* Hf2ZrSTeSe4 in Cm: optB88-vdW (remark: doubtful: it includes the strain energy of another functional's geometry) energy of mixing from Hf2ZrSSe5 and Hf2ZrSTe5 in the Cm structure 0.965 meV/atom